Calculated properties

Within r2SCAN+D3(BJ), an atomically thin sheet of TaZr2Te6 (C2/m, #12) (2 layers) is found to have a WF of 4.74 eV.
the BiPd2Sr (010) surface (Pna21, #33) (9.7 Å film) was studied in PBEsol, where its WF equals 3.62 eV.
The (100) surface of Fe2ZnAl (I-4m2) (7.2 Å film) was studied in LDA, where its WF equals 4.74 eV.
Within LDA, the PtPu (001) surface (Cmcm, #63) (12.7 Å film) is found to have a WF of 3.67 eV.
Within r2SCAN, a (101) surface slab of Zr4Mg3 (about 9 Å thick ({771} on the underlying cubic axes), with Li for the outermost Mg) is found to have a WF of 3.26 eV.
Within PBEsol, the PdRhFe (110) surface (P4/nmm, #129) (5.7 Å film) is found to have a WF of 4.90 eV.
the Cr2ReO6 (100) surface (P42/mnm, #136) (9.0 Å film) was studied in r2SCAN+rVV10, where its WF equals 5.78 eV.
Within PBEsol, the In2Zn2YLa (11-20) surface (P-3m1, #164) (7.0 Å film) is found to have a WF of 3.83 eV.
A neutral selenium vacancy (next to 1 Mo and 2 Ti) in a sheet of MoZrTi2Se8 (24-atom cell) was studied in PBEsol (remark: doubtful), where its WF equals 4.97 eV.
the ZrHf2C2N (10-10) surface (P-3m1, #164) (8.4 Å film) was studied in r2SCAN+SOC, where its WF equals 4.48 eV.
Within r2SCAN, the (10-10) surface of ScAgSn (P63mc) (3.9 Å film) is found to have a WF of 4.10 eV.
the Zn6AuPt2 (010) surface (C2/m, #12) (5.7 Å film) was studied in HSE06, where its WF equals 4.43 eV.
A (10-11) surface slab of Ni7Nb6 (about 8 Å thick, with Ti for the outermost Nb) was studied in r2SCAN, where its WF equals 4.16 eV.
Within r2SCAN, the Ag5Au4 (110) surface (I4/mmm, #139) (6.1 Å film) (remark: doubtful: the k-mesh, or the interpolation on it, may be too coarse) is found to have a WF of 4.63 eV.
Within HSE06, the NiCoRu2 (11-20) surface (R-3m, #166) (5.2 Å film) (remark: doubtful) is found to have a WF of 4.28 eV.
Within r2SCAN+SOC, an atomically thin sheet of V2PdS2Se4 (C2/m, #12) (2 layers) is found to have a WF of 5.45 eV.
the Ga4Rh2IrSr (10-10) surface (R-3m, #166) (6.1 Å film) was studied in HISS, where its WF equals 3.89 eV.
Within r2SCAN, the Al2GaInN4 (010) surface (C2/m, #12) (4.5 Å film) is found to have a WF of 4.59 eV.
Within rMS-RPBEl, the Ir5Ru (100) surface (Cmmm, #65) (7.6 Å film) is found to have a WF of 5.42 eV.
the Co6BSn2 (111) surface (Fm-3m, #225) (8.6 Å film) was studied in r2SCAN+rVV10, where its WF equals 4.49 eV.
the In4ZrSc5 (101) surface (P4/mmm, #123) (9.7 Å film) was studied in optB88-vdW, where its WF equals 3.65 eV.
An atomically thin sheet of SnZrTe4 (P2/m, #10) (2 layers) was studied in r2SCAN+D3(BJ), where its WF equals 5.44 eV.
the InAgCa2 (001) surface (Pmma, #51) (10.5 Å film) was studied in r2SCAN, where its WF equals 3.40 eV.
Within SCAN+rVV10, the (100) surface of SrSnS2F (P4/nmm) (5.8 Å film) is found to have a WF of 4.97 eV.
Within PBEsol, the Cr2W3 (101) surface (P4/mmm, #123) (11.9 Å film) is found to have a WF of 4.26 eV.
the In6TiSc5 (001) surface (Immm, #71) (19.9 Å film) was studied in SOGGA, where its WF equals 3.77 eV.
the Ni4Rh (100) surface (I4/m, #87) (8.4 Å film) was studied in r2SCAN, where its WF equals 4.66 eV.
the Ni8Co4Fe (100) surface (C2/m, #12) (11.6 Å film) was studied in PBEsol, where its WF equals 4.61 eV.
the Ga3PtSr3Ge2 (10-10) surface (P-62m, #189) (6.2 Å film) was studied in HSE12s, where its WF equals 3.05 eV.
the PtCuSb (110) surface (Cmce, #64) (9.8 Å film) was studied in HSE12s, where its WF equals 4.55 eV.
The (110) surface of CaYPt2 (P4/mmm) (9.8 Å film) was studied in vdW-DF-C09, where its WF equals 2.75 eV.
Within optB88-vdW, a sheet of HfTaSnSe6 (Cm) (1 layer) is found to have a WF of 5.42 eV.